Computed values

Calculations on the Σ3 (111)[1-10] symmetric tilt grain boundary in bcc Ta with r2SCAN + Landauer transport (remark: this method missed its lab check; a lower structure may exist; may depend on the cell's size; may not be converged) yield an areal resistance of 0.991 fΩ m², a ⟨R⟩, average electron reflection probability of 63.0 % and a Landauer conductance per unit area of 0.6357 ×10¹⁵ S/m².
With r2SCAN+rVV10, we obtain for lone chromium adatom on suspended monolayer 1H-MoSe$_{2}$ with a molybdenum monovacancy (remark: not checked against measurements; the atom falls into the opening, which then holds it; leaving the opening costs more) a through-sheet diffusion barrier from where the atom lands of 0.00 eV.
Calculations on Ti(NMe2)4 adsorbed on β-Si3N4(0001) with 6.0 F and 6.0 NH per nm² (coverage 0.67 per nm², intact) with rev-vdW-DF2//r2SCAN+rVV10 (remark: not checked against measurements) yield an adsorption energy (negative if bound) of -0.54 eV.
With DFT (r2SCAN), we obtain for Cu$_{4}$CaP$_{2}$ [P4$_{2}$/mnm] a lattice parameter a of 7.253 angstrom and a cell parameter along the c axis of 3.770 angstrom.
With RPBE-D3(0) on r2SCAN+rVV10 geometries, we obtain for Cl/1H-WS$_{2}$ (one Cl atom, pristine free-standing monolayer) (remark: barely checked against measurements) an E$_{b}$ (most stable site, vs. free atom, positive when bound) of 0.85 eV and an energy relative to ½ Cl2 (at its deepest site) of 0.45 eV.
With ωB97M-V//ωB97X-D3(BJ), we obtain for the gas-phase dissociation HfCp(NH2)⁺ → Hf(NH2) + Cp⁺ (remark: not checked against measurements) a dissociation energy at 0 K of 6.62 eV.
Calculations on the etch step (*O)2Si(CH3)2 + HF(g) + H2O(g) → (*O)2SiF(CH3) + CH4(g) + H2O(g) (HF replacing CH3, with H2O as the proton's relay) on amorphous SiO$_{2}$ with a surface Si-CH$_{3}$ density of 4.1 nm⁻² (at the Si that starts bonded to O at 1.64, O at 1.65, C at 1.84 and C at 1.85 Å, whose 1.85 Å bond breaks, 1.45 nm² cell) with HSE06-D3(BJ)//r2SCAN+rVV10 (remark: not checked against measurements; a better way to the gas may need less; may include the release of crowding strain; one patch of a glass that a learned potential made; one site of one small amorphous model) yield a combined desorption energy of the two volatile products of 0.49 eV.
Calculations on $\mathrm{Cu_{i}}$ in HfC [Fm-3m] with DFT (r2SCAN) yield a Bader charge on Cu of 0.09 e, a Cu magnetic moment of 0.0 μB, a defect relaxation volume of 16.1 Å^3, a minimum Cu-C distance of 2.04 angstrom and a minimum Cu-Hf distance of 2.29 angstrom.
Calculations on bcc-Mo(100) + 1 Ta adatom/cell (159 Å² surface cell) with r2SCAN + Boltzmann transport (remark: this method missed its lab check; the bare face reconstructs in this cell) yield a non-specularity 1 − p of electron scattering (0 if specular) of 0.714, a dρ/d(1/t) per surface in the thick-film limit of 9.13 μΩ cm nm, a σ$_{d}$ (diffuse scattering, per defect) of 12.7 Å² and a defect contribution to resistivity times film thickness, relative to the clean surface and normalized to 1 defect/nm² of 1.62 μΩ cm nm.
Calculations on the gas-phase dissociative ionization e⁻ + PtMe3 → PtMe2 + CH3⁺ + 2 e⁻ with r2SCAN-D4//ωB97X-D3(BJ) (remark: not checked against measurements) yield a thermochemical threshold at 0 K of 11.44 eV.
Calculations on the reaction O(surface) + F2(g) → 2 F(surface) + 1/2 O2(g) on fluorinated wurtzite-type ZnO(0001) terminated by 5.6 bridge-bonded F per nm², following 1:2 O-to-F exchange of 3.7 O per nm² (1.08 nm² cell) with rev-vdW-DF2//r2SCAN+rVV10 (remark: not checked against measurements; the polar slab has an unscreened field) yield an integral reaction energy at this coverage, averaged from zero coverage of -4.45 eV.
Calculations on a Cu self-adatom on Cu(111) with 25 at.% Mo in the outermost layer with DFT (PBEsol) (remark: the same calculation in r2SCAN+rVV10 missed its lab check on metal adatoms; the added element's arrangement is assumed) yield a ΔE$_{ads}$ from the free atom (negative = exothermic) of -3.271 eV.
Calculations on AlCl3 adsorbed on the Al/Ir termination of IrAl(110) with RPBE//rev-vdW-DF2 (remark: the same calculation in rev-vdW-DF2 missed its lab check on binding energies) yield an adsorption free energy in the harmonic approximation at 200 °C and 10 Pa of 0.19 eV, an adsorption free energy in the harmonic approximation at 300 °C and 10 Pa of 0.45 eV and an adsorption free energy in the harmonic approximation at 400 °C and 10 Pa of 0.69 eV.
With PBEsol (partly with r2SCAN force constants) + T-matrix and Boltzmann transport, we obtain for interstitial Na in cubic BAs [F-43m] (charge +1, no free-carrier scattering, 1e20 defects/cm³) (remark: the same calculation in r2SCAN missed its lab check on dopants that give free carriers) a reduction in lattice thermal conductivity at 300 K of 86 % and a Δ(1/κ) at 300 K of 5.0 m K/kW.
With ωB97M-V//r2SCAN+rVV10, we obtain for the reaction Zn* + F* + HNMe2(g) → Zn(NMe2)* + HF(g) at a top Zn atom (originally bonded to 5 F) on (110) facet of ZnF$_{2}$ (1.65 nm² cell) (remark: not checked against measurements) an energy of reaction for ligand uptake of 0.94 eV.
With PBE0-D3(BJ), we obtain for the gas-phase reaction TiCp(OiPr)3 → TiCpH(OiPr)2 + Me2CO (remark: not checked against measurements) a 298 K reaction enthalpy of 179.5 kJ mol⁻¹ and an entropy of reaction, ΔS$_{rxn}$ (T = 298 K, P = 1 bar) of 185 J/(mol K).
With HSE06 ΔSCF on r2SCAN+rVV10 geometries, we obtain for a C atom (bonded to 3 H and O) of intact adsorbed MeOH on clean Si(100)-p(2×2) with buckled dimers (coverage 0.85 per nm²) (remark: less sure, as electrons probably drifted into a level that the hole pulls down) a C 1s binding energy (referenced to the vacuum level of the adsorbate-free surface, calibrated to one measured line) of 292.39 eV.
With r2SCAN+rVV10, we obtain for polar o-ZrO$_{2}$ with 6.25% of the cations replaced by Sc and 1.56% of the O sites left vacant as compensation (stress-free, one quasi-random Zr30Sc2O63 cell, uniform polarization reversal through the tetragonal structure) (remark: not checked against measurements) a polarization switching barrier of 29.8 meV per formula unit, an energy difference between the reversed and initial states at fixed dopant positions of 4.4 meV per formula unit and a P$_{s}$ = ΔP/2 along the c axis of 49.6 μC cm⁻².
Calculations on an H atom (of a hydroxyl; nearest O at 0.981 and 1.98 Å; its O has Ga at 1.95 Å (which has 4 O), Ga at 2.07 Å (5 O), In at 2.53 Å (6 O)) at interstitial H (charge -1; as a hydroxyl; nearest metals Ga at 2.5 Å, Ga at 2.5 Å, Zn at 2.6 Å, Zn at 3.0 Å and In at 3.3 Å) in amorphous-phase InGaZnO$_{4}$ with HSE06 on r2SCAN geometries (remark: such values missed their lab check, which had only other elements; a learned potential made the glass; it may ionize in a larger cell; metals trap two of the electrons, and in HSE06 such forms are almost never as stable as charge +1; includes a lasting rearrangement of the glass) yield a nuclear quadrupole coupling constant C_Q of ²H of 0.251 MHz and a quadrupolar asymmetry parameter η$_{Q}$ of 0.09.
With r2SCAN+rVV10, we obtain for 1L α-In$_{2}$Se$_{3}$ (at +4% biaxial strain, uniform polarization reversal at fixed lattice, starting with the fourfold metal below and sixfold above, s is the path length over all atoms) (remark: not checked against measurements) an electrostatic potential difference at s = 0.3 Å (top vacuum minus bottom vacuum) of -1.28 V, an electrostatic potential difference at s = 0.61 Å (top vacuum minus bottom vacuum) of -1.24 V, an electrostatic potential difference at s = 0.92 Å (top vacuum minus bottom vacuum) of -1.17 V, an electrostatic potential difference at s = 1.24 Å (top vacuum minus bottom vacuum) of -1.05 V, an electrostatic potential difference at s = 1.55 Å (top vacuum minus bottom vacuum) of -0.88 V and an electrostatic potential difference at s = 1.86 Å (top vacuum minus bottom vacuum) of -0.66 V.
Calculations on interstitial H at the metastable form of the coincidence interface of tetragonal MoSi2(110) with O-terminated α-quartz SiO2(0001) (most stable site, one solute atom per 1.59 nm², matched at 9:7 surface cells, rotated by 19°, SiO2 strained by 4.4% and 4%) with DFT (r2SCAN) (remark: an idealized interface, with no sites tried inside the SiO2; the partner has distorted; the clean interface may be only metastable; the host has moments that may be an artifact) yield a shortest H-Si distance from the solute of 1.69 angstrom, a shortest H-Mo distance from the solute of 1.84 angstrom, a QTAIM charge of the H solute of -0.60 e and a H solute Voronoi volume of 14.0 Å^3.
Calculations on ZrO$_{2}$ in the polar orthorhombic (Pca2₁) phase with anion-site N (3.12%) and compensating vacancies on 1.56% of the O sites (stress-free, Zr32O61N2 cell, lowest unconstrained path found for polarization reversal in 32 formula units) with r2SCAN+rVV10 (remark: not checked against measurements; its saddle is one of uniform reversal) yield a polarization switching barrier of 29.8 meV per formula unit.
With scalar-relativistic r2SCAN, we obtain for a pair of neutral Si and Se atoms in vacuum (lowest electronic state found, relative to the separate atoms) (remark: not checked against measurements) an interaction energy ΔE$_{int}$ at 1.8 Å of -4.300 eV and an interaction energy ΔE$_{int}$ at 2 Å of -5.558 eV.
Calculations on Ga-substituted Si$_{3}$Ge (P-4m2, 4.17% of the Si sublattice, dopant concentration 1.5×10²¹ cm⁻³) (ordered alloy, periodic array of neutral dopants, site beside 2 Si and 2 Ge, at the undoped r2SCAN lattice, site symmetry mm2, no spin-orbit coupling) with LAK on r2SCAN geometries (remark: the same calculation in HSE06 missed its lab check; another form is close in energy, and other methods may prefer it) yield a calculated E$_{g}$(doped) − E$_{g}$(undoped), taken between host-like band edges of -0.108 eV.
Calculations on wurtzite Al0.67Sc0.33N with In on 4.17% of the cation sites (stress-free, one quasi-random Al30Sc16In2N48 cell, lowest unconstrained path found for polarization reversal in 48 formula units) with HSE06 on r2SCAN+rVV10 geometries (remark: not checked against measurements) yield a polarization switching barrier of 63.6 meV per formula unit.
Calculations on the gas-phase reaction Ti(MeCp)Et3 → Ti(MeCp)HEt2 + C2H4 with transition-state theory on CCSD(T)//PBE0-D3(BJ) (remark: not checked against measurements) yield a common logarithm of the unimolecular rate coefficient in the high-pressure limit (s⁻¹), 200 °C of -1.6, a common logarithm of the unimolecular rate coefficient in the high-pressure limit (s⁻¹), 300 °C of 0.9 and a common logarithm of the unimolecular rate coefficient in the high-pressure limit (s⁻¹), 400 °C of 2.7.
Calculations on one Kr atom in porous methylated silica glass (SiCOH) containing two CH3 groups per three Si (modeled by Si$_{27}$C$_{18}$O$_{45}$H$_{54}$) (at one cell's lowest site, centred 3.05 Å from the nearest atom of the undisturbed glass, closest contact Kr to H 3.11 Å) with PBE0-D3(BJ) on r2SCAN+rVV10 geometries (remark: not checked against measurements; the glass is a bond-switching model) yield an insertion energy (from the gas phase, negative when bound) of -0.23 eV.
With PBE0-D3(BJ) on r2SCAN+rVV10 geometries, we obtain for the reaction Si-H + HF → Si-F + H2 of one molecule with one Si-H bond in hydrogenated amorphous silicon carbonitride (SiCN:H) with 39% H (modelled as Si36N22C28H54) (at one 1.49 Å bond picked as typical, with the attacked Si bonded to 1 H and 3 C, and the leaving H to 1 Si) (remark: barely checked against measurements; the glass is a bond-switching model; probably about 0.2 eV too low, to judge by coupled cluster on molecules) a transition state energy E$_{TS}$ (referenced to the free gas and pristine glass) of 1.33 eV and an energy barrier relative to the most stable pre-reaction complex at the bond of 1.67 eV.
With hybrid DFT (HSE06), we obtain for interstitial H near the interface of Al2O3 on As-terminated In0.5Ga0.5As(001) (0.3 Å into the amorphous Al2O3 from interface 2, the lower As-terminated (001) face of In0.5Ga0.5As against Al2O3, bonded to 1 O at charge +1, bonded to 2 Al at charge -1) (remark: one site in one model; one charge is only metastable; includes a wider rearrangement of the stack; its depth differs with its charge; this method missed its lab check; includes rebonding) a ΔQ (+1/-1) of 15.1 amu^½ Å.
Calculations on the gas-phase reaction Al(CH3CH(CH3)O)(N(CH3)2)2 → Al(CH3CH(CH2)O)(N(CH3)2) + HN(CH3)2 with r2SCAN-D4//PBE0-D3(BJ) (remark: the same calculation in ωB97M-V missed its lab check on main-group barriers; the saddle lies below the separated products) yield a ΔH‡ at 298 K for one step of 145.5 kJ mol⁻¹.
Calculations on off-center O on the Os site in Al$_{3}$Os$_{2}$ [I4/mmm] with RPBE (remark: not checked against measurements) yield a defect formation energy relative to the lowest-energy O site at the Os-rich limit where a native defect becomes spontaneous of 0.00 eV, a defect formation energy relative to the lowest-energy O site at the Al-rich limit where a native defect becomes spontaneous of 0.00 eV and a formation energy above that of the most favorable O site, for chemical potentials at the middle of their allowed range of 0.00 eV.
Calculations on gaseous SnCl3(NHtBu) (name: (tert-butylamido)trichlorotin) with ωB97M-V//ωB97X-D3(BJ) (remark: not checked against measurements) yield a vertical ionization potential of 9.36 eV, an EA_v of 0.45 eV, an EA_adiab of 1.91 eV and an anion VDE of 3.33 eV.